1. non-crystalline In<sub>2</sub>O<sub>3</sub>, O atom (bonded to 3 In; 3.58 Å from the defect) at interstitial H (charge -1; as H on metal; nearest metals In at 1.7 Å, In at 2.0 Å, In at 3.0 Å, In at 3.1 Å and In at 3.1 Å): HSE06 on r2SCAN geometries (remark: such values missed their lab check; a learned potential made the glass; usually not the lowest form at this charge; includes a lasting rearrangement of the glass) C_Q(¹⁷O) 5.54 MHz